At the PBEsol level, CsMnI3 (space group P63/mmc) (shear strain of +3.6% between the [1-100] and [0001] directions) shows a computed Eg (direct) of 1.800 eV.
According to MACE-MPA-0 (machine-learned potential), CaPbO2 (space group Pmma) (remark: without LO-TO splitting) has a top zone-centre optical mode of 295 cm-1.
At the PET-OMat-S (machine-learned potential) level, Sr2AgO4 (space group I4/mmm) (+1% uniaxial strain parallel to [100]) shows a cell volume per atom of 15.0 Å3/atom.
According to PBE, Ba2SnTiO6 (space group Amm2) (remark: doubtful) has a hole conductivity effective mass (directional harmonic mean) of 1.095 mₑ.
According to PBEsol, SrBaTi2O6 (space group Fm-3m) has a formation energy from the elements of -3.24 eV/atom.
At the PBEsol level, Na3Ba3BiP2 (space group P-6) shows an a-axis lattice constant of 8.119 Å, a c lattice constant of 4.774 Å, a ρ of 4.581 g cm⁻³, a ⟨dNN⟩ of 3.156 Å, a shortest bond length from P to its first coordination sphere of 3.061 Å and a maximum first-shell P–neighbour separation r_max of 3.349 Å.
According to PBE+D3(BJ), MoReS2Te2 (space group P-6m2) (6 GPa) has a volumetric strain of -8.544 %.
According to MACE-MPA-0+D3(BJ) (machine-learned potential), GeSSe (space group P3m1) has an arithmetic mean of the Voigt and Reuss shear moduli of 18.81 GPa, a Young's modulus E in the Hill approximation of 49.35 GPa, a c11 of 127.4 GPa, a c12 of 53.94 GPa, a c13 of 13.73 GPa and a c33 of 44.82 GPa.
At the SevenNet-0 (machine-learned potential) level, Sn2PbSi5 (space group Pm) (biaxial ε∥ = +1.2%, (001) plane) shows a total energy per atom referenced to zero strain of 1.522 meV atom⁻¹ and a ⟨σ∥⟩ (tension positive) of 0.763 GPa.
At the MACE-MPA-0 (machine-learned potential) level, Sn3S2Se (space group P-3m1) (in the Pb3S2Se lattice) shows a lowest zone-centre optic mode frequency (negative when imaginary) of -90.11 cm-1.
According to PBE, Ca3SiSe (space group P3m1) has a formation energy from the elements of -0.82 eV/atom.
According to PBEsol, Zr2CoNiSi4 (space group Pm) (+1.5% biaxial strain in the (001) plane) has an a-axis lattice constant of 5.265 Å, a lattice constant b of 3.747 Å, a c lattice constant of 6.037 Å, a ρ of 5.753 g cm⁻³, a ⟨dNN⟩ of 2.397 Å and a shortest bond length from Ni to its first coordination sphere of 2.294 Å.
At the SevenNet-0 (machine-learned potential) level, CaYbMg4Bi4 (space group C2/m) shows a K0 of 28 GPa.
At the MACE-MPA-0 (machine-learned potential) level, BaPtCd (space group P-6m2) shows a c44 of 21.19 GPa and a Poisson's ratio (Voigt–Reuss–Hill average) of 0.375.
According to PBEsol, AgAl (space group R-3m) (-3% uniaxial strain parallel to [1-100]) has a density of electronic states g(E) within roughly 0.2 eV on either side of the Fermi level of 0.326 states/eV per atom, a total energy per atom referenced to zero strain of 1.433 meV atom⁻¹ and a longitudinal stress in uniaxial tension (+) or compression (−) of -1.602 GPa.
At the GW (G0W0@PBE) level, cubic BaTiO3 (space group Pm-3m) shows a computed Eg (direct) of 3.167 eV. Measurements on it find a band gap of 3.41 eV (thermal gap from high-temperature equilibrium conductivity (above 600 C), conductivity minimum vs PO2).
According to PET-OMat-S (machine-learned potential), PbSiGe2 (space group Cm) (P1 order with 50% unlike pairs) has a formation energy from the elements of 0.24 eV/atom.
At the GFN1-xTB (tight binding) level, InGaAlP3 (space group P3m1) (+0.75% biaxial strain in the (11-20) plane) shows a cell volume per atom of 23.3 Å3/atom.
According to SevenNet-l3i5+D3(BJ) (machine-learned potential), 1T-SnSe2 (space group P-3m1) has a c44 of 10.18 GPa and a Poisson's ratio (Voigt–Reuss–Hill average) of 0.283.
According to PBEsol, HfZr2TiO8 (space group Pm) has a cell volume per atom of 19.7 Å3/atom.
At the WC level, an isolated sheet of TiSn2S3Se3 (-1% uniaxial strain along the shortest lattice vector) shows a total energy per atom referenced to zero strain of 0.848 meV atom⁻¹ and a σ2D (uniaxial, tensile positive) of -0.513 N/m.
At the PBE level, Lu4NiP (space group P4/mcc) shows an a-axis lattice constant of 6.597 Å and a c lattice constant of 6.150 Å.
According to PBEsol, In2AlGaN4 (space group P3m1) has a hole conductivity effective mass (directional harmonic mean) of 0.271 mₑ.
According to PBEsol, B2S2Te (space group I41md) (1.5 GPa) has a hole conductivity effective mass (directional harmonic mean) of 0.425 mₑ.
According to r²SCAN, Sr2ZrSnO6 (space group P4/mmm) has a cell volume per atom of 13.9 Å3/atom.
At the HSE06@PBE level, NaLiP2Se4 (space group Cm) (in the NaLiAs2Se4 lattice) shows a computed energy gap of 0.55 eV.
At the PET-OMAD-S (machine-learned potential) level, 4H-SiC (space group P63mc) (-1% biaxial strain in the (0001) plane) shows a total energy per atom referenced to zero strain of 3.789 meV atom⁻¹ and a ⟨σ∥⟩ (tension positive) of -5.961 GPa.
At the PBE level, CaZrGa2Pb2 (space group Amm2) shows an a-axis lattice constant of 4.323 Å, a lattice constant b of 4.383 Å, a c lattice constant of 16.17 Å, a ρ of 7.425 g cm⁻³ and a ⟨dNN⟩ of 2.940 Å.
At the PBE level, RbGeBrI2 (space group Cm) (+3.6% uniaxial strain parallel to [001]) shows a cell volume per atom of 45.8 Å3/atom.
At the r²SCAN+D3(BJ)+SOC level, OsPBi (space group Pmn21) (remark: doubtful: it includes the strain energy of another functional's geometry) shows a formation energy from the elements of -0.04 eV/atom.
According to PBEsol, Ga12P6BiSb4As (space group Cm) has an average of the 4 shortest interatomic distances from the Ga site of 2.498 Å.
According to GFN1-xTB (tight binding), Ni3PdSi4 (space group Pm) (+1.2% uniaxial strain parallel to [010]) (remark: doubtful: it relaxed to a cell whose proportions differ from the given one's by over 8%) has a cell volume per atom of 14.4 Å3/atom.